Relaxed structures from a DFT study of the step O-H* + O-MoO2Cl* → (O)2MoO2* + HCl (earlier: MoO2Cl2 binds at O-H and loses Cl as HCl) on amorphous InGaZnO4 with 6.9 OH per nm²

They can include metastable forms, forms that only their symmetry keeps from distorting, and reference structures, such as a clean host or a free molecule. Many lattices were held, and may come from another functional. Learned potentials proposed many of the starting structures, and made any amorphous part.

A slab (1 Cl, 12 Ga, 13 H, 12 In, 1 Mo, 57 O and 12 Zn atoms), relaxed in r2SCAN+rVV10 with the first 49 atoms held:
108
Lattice="10.829 0 0 0.3179 10.7511 0 0 0 23" pbc="T T F"
H 6.159 1.301 4.788
H 9.985 6.903 4.75
O 6.706 1.677 5.482
H 1.832 8.44 5.487
O 10.09 6.826 5.7
O 8.868 9.608 5.8
H 6.772 5.285 5.884
O 2.513 8.651 6.131
H 3.297 10.146 6.311
O 6.423 4.947 6.713
Zn 3.717 7.121 6.652
Zn 6.086 3.032 6.78
O 2.601 5.678 6.766
Zn 0.766 6.134 6.838
Ga 9.493 8.29 6.821
In 7.698 0.346 6.874
O 3.888 10.652 6.912
O 5.386 7.717 7.192
O 0.259 7.92 7.801
O 4.489 2.702 7.864
Ga 4.83 9.322 7.923
O 7.258 2.042 8.019
O 1.716 3.176 7.993
Zn 1.709 9.127 7.986
H 9.552 5.044 8.146
O 6.345 10.305 8.126
In 2.622 1.39 8.152
O 10.501 5.272 8.197
O 8.415 7.617 8.2
In 3.377 4.463 8.328
In 6.727 6.307 8.395
O 9.246 10.39 8.537
O 0.994 0.127 8.631
O 3.435 8.628 8.993
O 4.987 5.459 9.332
Ga 10.218 0.599 9.431
In 5.629 1.426 9.35
O 8.09 4.944 9.369
O 9.913 2.411 9.484
Zn 8.079 2.971 9.499
In 7.68 9.351 9.533
In 0.573 3.853 9.64
In 10.23 7.105 9.588
O 3.678 0.929 9.87
O 2.184 5.177 9.933
Zn 4.381 7.154 10.131
O 6.286 7.765 10.135
O 6.467 2.804 10.714
Zn 2.419 8.978 10.718
O 0.564 8.515 10.624
O 6.613 0.09 10.729
O 1.534 2.355 10.896
Zn 5.662 4.562 11.038
O 10.403 5.54 10.97
Ga 8.67 4.99 11.19
O 8.77 8.317 11.188
O 9.955 0.355 11.277
Ga 2.893 1.186 11.621
O 3.296 7.319 11.658
Ga 7.112 7.559 11.839
Ga 10.273 9.343 11.834
O 8.906 3.311 11.952
In 2.295 5.435 12.035
O 7.172 5.725 11.987
O 3.027 10.102 12.098
In 10.746 2.179 12.229
In 6.519 1.26 12.366
O 4.227 4.566 12.366
O 4.436 1.643 12.653
O 5.998 8.606 12.866
Zn 4.072 8.536 12.976
O 1.618 1.355 13.263
O 0.975 4.077 13.303
Ga 4.71 3.254 13.531
O 1.274 6.631 13.555
O 10.783 9.646 13.58
O 6.583 2.968 13.77
Ga 8.385 3.366 13.753
O 7.374 0.088 13.915
Zn 1.857 10.307 13.877
H 1.813 7.316 14.013
O 9.71 2.12 14.201
O 8.373 7.933 14.156
O 9.113 4.943 14.328
Ga 7.022 9.19 14.281
Ga 0.221 5.373 14.515
O 2.798 8.721 14.504
Zn 9.2 0.341 14.569
O 4.788 6.612 14.594
In 1.572 2.614 14.885
Zn 10.312 8.473 15.034
O 3.663 3.168 15.072
Ga 8.52 6.439 15.218
H 3.178 8.716 15.391
O 10.301 6.716 15.724
H 3.886 3.842 15.751
O 5.991 8.78 15.769
O 1.29 0.779 15.894
O 0.967 4.327 15.957
Mo 5.289 6.544 16.214
O 9.816 10.017 16.155
O 7.088 6.239 16.341
H 6.064 9.363 16.531
H 1.901 0.614 16.621
H 10.597 10.42 16.561
H 0.541 4.4 16.816
O 4.646 5.055 16.757
Cl 4.012 7.857 17.668

A slab (1 Cl, 12 Ga, 13 H, 12 In, 1 Mo, 57 O and 12 Zn atoms), relaxed in rev-vdW-DF2 with the first 49 atoms held:
108
Lattice="10.829 0 0 0.3179 10.7511 0 0 0 23" pbc="T T F"
H 6.159 1.301 4.788
H 9.985 6.903 4.75
O 6.706 1.677 5.482
H 1.832 8.44 5.487
O 10.09 6.826 5.7
O 8.868 9.608 5.8
H 6.772 5.285 5.884
O 2.513 8.651 6.131
H 3.297 10.146 6.311
O 6.423 4.947 6.713
Zn 3.717 7.121 6.652
Zn 6.086 3.032 6.78
O 2.601 5.678 6.766
Zn 0.766 6.134 6.838
Ga 9.493 8.29 6.821
In 7.698 0.346 6.874
O 3.888 10.652 6.912
O 5.386 7.717 7.192
O 0.259 7.92 7.801
O 4.489 2.702 7.864
Ga 4.83 9.322 7.923
O 7.258 2.042 8.019
O 1.716 3.176 7.993
Zn 1.709 9.127 7.986
H 9.552 5.044 8.146
O 6.345 10.305 8.126
In 2.622 1.39 8.152
O 10.501 5.272 8.197
O 8.415 7.617 8.2
In 3.377 4.463 8.328
In 6.727 6.307 8.395
O 9.246 10.39 8.537
O 0.994 0.127 8.631
O 3.435 8.628 8.993
O 4.987 5.459 9.332
Ga 10.218 0.599 9.431
In 5.629 1.426 9.35
O 8.09 4.944 9.369
O 9.913 2.411 9.484
Zn 8.079 2.971 9.499
In 7.68 9.351 9.533
In 0.573 3.853 9.64
In 10.23 7.105 9.588
O 3.678 0.929 9.87
O 2.184 5.177 9.933
Zn 4.381 7.154 10.131
O 6.286 7.765 10.135
O 6.467 2.804 10.714
Zn 2.419 8.978 10.718
O 0.554 8.525 10.64
O 6.587 0.076 10.759
O 1.543 2.376 10.989
O 10.418 5.537 10.99
Zn 5.638 4.557 11.071
Ga 8.673 4.986 11.211
O 8.758 8.306 11.218
O 9.959 0.365 11.301
Ga 2.923 1.209 11.648
O 3.294 7.313 11.674
Ga 7.092 7.552 11.855
Ga 10.257 9.342 11.876
O 8.908 3.319 12.019
O 7.162 5.714 12.019
In 2.262 5.413 12.073
O 3.028 10.114 12.098
In 10.76 2.177 12.341
In 6.545 1.267 12.403
O 4.215 4.568 12.413
O 4.447 1.645 12.7
O 6.009 8.582 12.936
Zn 4.087 8.504 13.013
O 1.614 1.332 13.435
O 0.974 4.073 13.406
Ga 4.699 3.261 13.606
O 1.247 6.658 13.588
O 10.758 9.63 13.633
O 6.582 2.975 13.823
Ga 8.382 3.414 13.837
Zn 1.839 10.221 13.778
O 7.34 0.1 14.01
H 1.823 7.311 14.07
O 9.692 2.148 14.294
O 8.392 7.996 14.367
Ga 6.986 9.191 14.396
O 9.103 4.99 14.45
O 2.814 8.708 14.54
Ga 0.235 5.406 14.619
Zn 9.146 0.376 14.697
O 4.802 6.532 14.743
In 1.573 2.619 15.058
O 3.697 3.152 15.176
Zn 10.339 8.537 15.211
Ga 8.532 6.476 15.401
H 3.224 8.795 15.422
H 3.948 3.815 15.875
O 10.336 6.75 15.869
O 5.878 8.809 15.852
O 1.058 4.428 16.072
O 1.218 1.011 16.342
O 10.024 10.155 16.274
Mo 5.277 6.507 16.384
O 7.095 6.288 16.544
H 10.856 10.635 16.528
H 5.937 9.416 16.61
H 0.611 4.505 16.932
O 4.682 4.988 16.936
H 1.766 1.033 17.146
Cl 3.958 7.81 17.799

A slab (1 Cl, 12 Ga, 13 H, 12 In, 1 Mo, 57 O and 12 Zn atoms), relaxed in PBEsol with the first 49 atoms held:
108
Lattice="10.829 0 0 0.3179 10.7511 0 0 0 23" pbc="T T F"
H 6.159 1.301 4.788
H 9.985 6.903 4.75
O 6.706 1.677 5.482
H 1.832 8.44 5.487
O 10.09 6.826 5.7
O 8.868 9.608 5.8
H 6.772 5.285 5.884
O 2.513 8.651 6.131
H 3.297 10.146 6.311
O 6.423 4.947 6.713
Zn 3.717 7.121 6.652
Zn 6.086 3.032 6.78
O 2.601 5.678 6.766
Zn 0.766 6.134 6.838
Ga 9.493 8.29 6.821
In 7.698 0.346 6.874
O 3.888 10.652 6.912
O 5.386 7.717 7.192
O 0.259 7.92 7.801
O 4.489 2.702 7.864
Ga 4.83 9.322 7.923
O 7.258 2.042 8.019
O 1.716 3.176 7.993
Zn 1.709 9.127 7.986
H 9.552 5.044 8.146
O 6.345 10.305 8.126
In 2.622 1.39 8.152
O 10.501 5.272 8.197
O 8.415 7.617 8.2
In 3.377 4.463 8.328
In 6.727 6.307 8.395
O 9.246 10.39 8.537
O 0.994 0.127 8.631
O 3.435 8.628 8.993
O 4.987 5.459 9.332
Ga 10.218 0.599 9.431
In 5.629 1.426 9.35
O 8.09 4.944 9.369
O 9.913 2.411 9.484
Zn 8.079 2.971 9.499
In 7.68 9.351 9.533
In 0.573 3.853 9.64
In 10.23 7.105 9.588
O 3.678 0.929 9.87
O 2.184 5.177 9.933
Zn 4.381 7.154 10.131
O 6.286 7.765 10.135
O 6.467 2.804 10.714
Zn 2.419 8.978 10.718
O 0.562 8.524 10.617
O 6.598 0.087 10.741
O 1.538 2.359 10.963
Zn 5.668 4.564 11.047
O 10.415 5.54 10.966
Ga 8.68 4.99 11.186
O 8.762 8.308 11.19
O 9.969 0.36 11.281
Ga 2.915 1.202 11.63
O 3.292 7.317 11.654
Ga 7.101 7.55 11.832
Ga 10.259 9.343 11.827
O 8.919 3.327 11.968
In 2.293 5.408 12.049
O 7.181 5.721 11.993
O 3.047 10.107 12.079
In 10.762 2.177 12.306
In 6.532 1.263 12.383
O 4.242 4.578 12.378
O 4.441 1.648 12.665
O 6.009 8.571 12.9
Zn 4.092 8.485 12.99
O 1.613 1.311 13.389
O 0.982 4.051 13.354
Ga 4.709 3.258 13.547
O 1.302 6.602 13.571
O 10.763 9.605 13.571
Zn 1.824 10.202 13.706
O 6.583 2.966 13.774
Ga 8.379 3.394 13.768
O 7.335 0.087 13.97
H 1.847 7.305 14.031
O 9.66 2.114 14.207
O 8.399 7.993 14.289
Ga 6.996 9.18 14.338
O 9.114 4.953 14.396
O 2.784 8.689 14.474
Zn 9.154 0.341 14.605
Ga 0.243 5.379 14.562
O 4.789 6.624 14.663
In 1.608 2.622 14.982
O 3.704 3.184 15.107
Zn 10.331 8.531 15.149
Ga 8.544 6.46 15.286
H 3.178 8.753 15.365
H 3.957 3.869 15.795
O 10.331 6.742 15.766
O 5.923 8.788 15.801
O 1.032 4.394 16.009
O 10.088 10.163 16.173
O 1.194 1.032 16.253
Mo 5.301 6.534 16.282
O 7.103 6.263 16.404
H 10.93 10.669 16.367
H 5.979 9.383 16.568
H 0.542 4.424 16.848
O 4.674 5.017 16.789
H 1.689 1.059 17.09
Cl 4.071 7.81 17.773

A slab (12 Ga, 12 H, 12 In, 1 Mo, 57 O and 12 Zn atoms), relaxed in r2SCAN+rVV10 with the first 49 atoms held:
106
Lattice="10.829 0 0 0.3179 10.7511 0 0 0 23" pbc="T T F"
H 6.159 1.301 4.788
H 9.985 6.903 4.75
O 6.706 1.677 5.482
H 1.832 8.44 5.487
O 10.09 6.826 5.7
O 8.868 9.608 5.8
H 6.772 5.285 5.884
O 2.513 8.651 6.131
H 3.297 10.146 6.311
O 6.423 4.947 6.713
Zn 3.717 7.121 6.652
Zn 6.086 3.032 6.78
O 2.601 5.678 6.766
Zn 0.766 6.134 6.838
Ga 9.493 8.29 6.821
In 7.698 0.346 6.874
O 3.888 10.652 6.912
O 5.386 7.717 7.192
O 0.259 7.92 7.801
O 4.489 2.702 7.864
Ga 4.83 9.322 7.923
O 7.258 2.042 8.019
O 1.716 3.176 7.993
Zn 1.709 9.127 7.986
H 9.552 5.044 8.146
O 6.345 10.305 8.126
In 2.622 1.39 8.152
O 10.501 5.272 8.197
O 8.415 7.617 8.2
In 3.377 4.463 8.328
In 6.727 6.307 8.395
O 9.246 10.39 8.537
O 0.994 0.127 8.631
O 3.435 8.628 8.993
O 4.987 5.459 9.332
Ga 10.218 0.599 9.431
In 5.629 1.426 9.35
O 8.09 4.944 9.369
O 9.913 2.411 9.484
Zn 8.079 2.971 9.499
In 7.68 9.351 9.533
In 0.573 3.853 9.64
In 10.23 7.105 9.588
O 3.678 0.929 9.87
O 2.184 5.177 9.933
Zn 4.381 7.154 10.131
O 6.286 7.765 10.135
O 6.467 2.804 10.714
Zn 2.419 8.978 10.718
O 0.56 8.52 10.62
O 6.584 0.072 10.747
O 1.525 2.355 10.899
Zn 5.677 4.565 11.025
O 10.413 5.547 10.969
Ga 8.684 4.99 11.187
O 8.762 8.317 11.212
O 9.951 0.349 11.277
Ga 2.887 1.204 11.621
O 3.293 7.33 11.65
Ga 7.105 7.542 11.822
Ga 10.281 9.341 11.847
O 8.921 3.32 11.945
In 2.297 5.439 12.031
O 7.185 5.716 11.985
O 3.024 10.12 12.085
In 10.742 2.167 12.245
O 4.249 4.61 12.35
In 6.496 1.231 12.393
O 4.419 1.67 12.671
O 5.988 8.489 12.923
Zn 4.071 8.597 12.918
O 1.615 1.349 13.269
O 0.992 4.072 13.3
Ga 4.74 3.297 13.51
O 1.294 6.63 13.554
O 10.781 9.628 13.595
Ga 8.39 3.374 13.745
O 6.594 2.954 13.75
Zn 1.849 10.303 13.911
O 7.287 0.031 13.968
H 1.85 7.282 14.032
O 9.661 2.079 14.173
O 9.133 4.945 14.329
O 8.364 7.958 14.366
Ga 6.948 9.13 14.37
Ga 0.24 5.369 14.517
O 2.866 8.729 14.495
Zn 9.125 0.315 14.586
In 1.66 2.628 14.874
O 3.697 3.356 15.061
Zn 10.309 8.483 15.098
Ga 8.57 6.394 15.323
H 3.326 8.795 15.338
H 3.739 4.276 15.399
O 4.498 6.041 15.367
O 10.365 6.7 15.743
O 5.791 8.671 15.766
O 1.41 0.783 15.879
O 0.984 4.304 15.946
O 9.92 10.073 16.177
Mo 5.545 6.953 16.404
O 7.192 6.123 16.481
H 10.728 10.506 16.492
H 1.987 0.624 16.635
H 0.609 4.393 16.826
O 4.836 7.022 17.939

A slab (12 Ga, 12 H, 12 In, 1 Mo, 57 O and 12 Zn atoms), relaxed in rev-vdW-DF2 with the first 49 atoms held:
106
Lattice="10.829 0 0 0.3179 10.7511 0 0 0 23" pbc="T T F"
H 6.159 1.301 4.788
H 9.985 6.903 4.75
O 6.706 1.677 5.482
H 1.832 8.44 5.487
O 10.09 6.826 5.7
O 8.868 9.608 5.8
H 6.772 5.285 5.884
O 2.513 8.651 6.131
H 3.297 10.146 6.311
O 6.423 4.947 6.713
Zn 3.717 7.121 6.652
Zn 6.086 3.032 6.78
O 2.601 5.678 6.766
Zn 0.766 6.134 6.838
Ga 9.493 8.29 6.821
In 7.698 0.346 6.874
O 3.888 10.652 6.912
O 5.386 7.717 7.192
O 0.259 7.92 7.801
O 4.489 2.702 7.864
Ga 4.83 9.322 7.923
O 7.258 2.042 8.019
O 1.716 3.176 7.993
Zn 1.709 9.127 7.986
H 9.552 5.044 8.146
O 6.345 10.305 8.126
In 2.622 1.39 8.152
O 10.501 5.272 8.197
O 8.415 7.617 8.2
In 3.377 4.463 8.328
In 6.727 6.307 8.395
O 9.246 10.39 8.537
O 0.994 0.127 8.631
O 3.435 8.628 8.993
O 4.987 5.459 9.332
Ga 10.218 0.599 9.431
In 5.629 1.426 9.35
O 8.09 4.944 9.369
O 9.913 2.411 9.484
Zn 8.079 2.971 9.499
In 7.68 9.351 9.533
In 0.573 3.853 9.64
In 10.23 7.105 9.588
O 3.678 0.929 9.87
O 2.184 5.177 9.933
Zn 4.381 7.154 10.131
O 6.286 7.765 10.135
O 6.467 2.804 10.714
Zn 2.419 8.978 10.718
O 0.552 8.528 10.636
O 6.563 0.06 10.775
O 1.535 2.377 10.986
O 10.428 5.545 10.99
Zn 5.654 4.558 11.055
Ga 8.685 4.987 11.21
O 8.753 8.308 11.233
O 9.955 0.361 11.301
Ga 2.917 1.223 11.653
O 3.292 7.326 11.666
Ga 7.09 7.541 11.846
Ga 10.265 9.341 11.884
O 8.923 3.326 12.013
O 7.174 5.708 12.017
In 2.271 5.418 12.068
O 3.026 10.124 12.092
In 6.527 1.242 12.427
In 10.758 2.169 12.35
O 4.246 4.619 12.406
O 4.435 1.672 12.719
O 6 8.482 12.99
Zn 4.082 8.565 12.962
O 1.624 1.328 13.422
O 0.992 4.068 13.399
Ga 4.731 3.305 13.591
O 1.291 6.652 13.603
O 10.757 9.608 13.643
O 6.597 2.962 13.807
Ga 8.393 3.418 13.832
Zn 1.828 10.22 13.808
O 7.264 0.047 14.062
H 1.879 7.277 14.103
O 9.655 2.106 14.27
O 9.132 4.987 14.448
O 8.378 8.002 14.544
O 2.882 8.731 14.545
Ga 6.928 9.134 14.474
Ga 0.265 5.396 14.622
Zn 9.083 0.352 14.721
In 1.658 2.625 15.039
O 3.724 3.354 15.167
Zn 10.334 8.536 15.254
H 3.364 8.903 15.375
H 3.779 4.284 15.515
O 4.507 6.008 15.535
Ga 8.581 6.422 15.493
O 10.396 6.732 15.877
O 5.74 8.684 15.867
O 1.065 4.388 16.068
O 1.341 0.957 16.257
O 10.075 10.18 16.28
H 10.919 10.662 16.48
Mo 5.532 6.972 16.564
O 7.2 6.168 16.672
H 0.636 4.461 16.938
H 1.863 0.961 17.078
O 4.81 7.064 18.103

A slab (12 Ga, 12 H, 12 In, 1 Mo, 57 O and 12 Zn atoms), relaxed in PBEsol with the first 49 atoms held:
106
Lattice="10.829 0 0 0.3179 10.7511 0 0 0 23" pbc="T T F"
H 6.159 1.301 4.788
H 9.985 6.903 4.75
O 6.706 1.677 5.482
H 1.832 8.44 5.487
O 10.09 6.826 5.7
O 8.868 9.608 5.8
H 6.772 5.285 5.884
O 2.513 8.651 6.131
H 3.297 10.146 6.311
O 6.423 4.947 6.713
Zn 3.717 7.121 6.652
Zn 6.086 3.032 6.78
O 2.601 5.678 6.766
Zn 0.766 6.134 6.838
Ga 9.493 8.29 6.821
In 7.698 0.346 6.874
O 3.888 10.652 6.912
O 5.386 7.717 7.192
O 0.259 7.92 7.801
O 4.489 2.702 7.864
Ga 4.83 9.322 7.923
O 7.258 2.042 8.019
O 1.716 3.176 7.993
Zn 1.709 9.127 7.986
H 9.552 5.044 8.146
O 6.345 10.305 8.126
In 2.622 1.39 8.152
O 10.501 5.272 8.197
O 8.415 7.617 8.2
In 3.377 4.463 8.328
In 6.727 6.307 8.395
O 9.246 10.39 8.537
O 0.994 0.127 8.631
O 3.435 8.628 8.993
O 4.987 5.459 9.332
Ga 10.218 0.599 9.431
In 5.629 1.426 9.35
O 8.09 4.944 9.369
O 9.913 2.411 9.484
Zn 8.079 2.971 9.499
In 7.68 9.351 9.533
In 0.573 3.853 9.64
In 10.23 7.105 9.588
O 3.678 0.929 9.87
O 2.184 5.177 9.933
Zn 4.381 7.154 10.131
O 6.286 7.765 10.135
O 6.467 2.804 10.714
Zn 2.419 8.978 10.718
O 0.562 8.521 10.616
O 6.568 0.066 10.757
O 1.523 2.355 10.93
Zn 5.689 4.567 11.027
O 10.423 5.547 10.966
Ga 8.693 4.991 11.183
O 8.761 8.313 11.215
O 9.956 0.349 11.278
Ga 2.896 1.206 11.63
O 3.291 7.325 11.644
Ga 7.102 7.534 11.818
Ga 10.287 9.339 11.846
O 8.937 3.338 11.968
In 2.312 5.415 12.043
O 7.195 5.711 11.992
O 3.035 10.114 12.084
In 10.749 2.159 12.285
In 6.497 1.212 12.416
O 4.28 4.627 12.372
O 4.422 1.671 12.684
Zn 4.082 8.585 12.907
O 5.993 8.446 12.956
O 1.629 1.321 13.309
O 1.002 4.045 13.336
Ga 4.755 3.297 13.524
O 1.365 6.577 13.605
O 10.782 9.59 13.596
O 6.605 2.929 13.763
Ga 8.397 3.378 13.767
Zn 1.842 10.255 13.877
O 7.559 10.746 14.028
H 1.914 7.273 14.066
O 9.624 2.039 14.169
O 9.145 4.917 14.429
Ga 6.925 9.079 14.428
O 8.377 7.962 14.491
O 2.875 8.691 14.478
Zn 9.08 0.286 14.614
Ga 0.282 5.348 14.573
In 1.722 2.615 14.907
O 3.745 3.361 15.089
Zn 10.318 8.501 15.166
H 3.375 8.767 15.312
Ga 8.607 6.38 15.417
H 3.83 4.291 15.459
O 4.519 5.899 15.678
O 10.413 6.703 15.779
O 5.74 8.599 15.803
O 1.404 0.797 15.947
O 1.027 4.278 15.999
O 10.089 10.146 16.18
H 10.953 10.62 16.313
O 7.263 6.146 16.625
Mo 5.596 6.924 16.576
H 1.987 0.652 16.713
H 0.56 4.281 16.851
O 4.978 7.088 18.145
